Crystal, Space group, System, Functional, Result
IrLaO5, #15, "substitutional N on the O site (N_O) (site 1 of 3), dopant: N, 5%", PBEsol, density of electronic states g(E) within roughly 0.4 eV on either side of the Fermi level 0.595 states/eV per atom; spin polarization near the Fermi level 4.56 %; net magnetic moment of the simulation cell (spin only) 2.755 Bohr magnetons; largest single-site spin moment (m_max) 0.223 Bohr magnetons
Ni6SnSr2, #12, -, PBEsol, "density of electronic states g(E) within roughly 0.4 eV on either side of the Fermi level 1.122 states/eV per atom; G_Hill 33.12 GPa; Hill Young's modulus EH 89.15 GPa; highest phonon frequency at q = 0 for the cell used in the calculation 245.3 cm-1; Poisson's ratio from the Hill-averaged bulk and shear moduli 0.346; speed of sound (longitudinal, polycrystalline) 4.381 km/s"
Hf2NiZr, #123, "substitutional Pd on the Ni site (Pd_Ni), 1/8 substitution", HSE06, density of electronic states g(E) within roughly 0.4 eV on either side of the Fermi level 0.767 states/eV per atom
InPd2Sb, #187, -, r²SCAN+SOC, density of electronic states g(E) within roughly 0.4 eV on either side of the Fermi level 0.465 states/eV per atom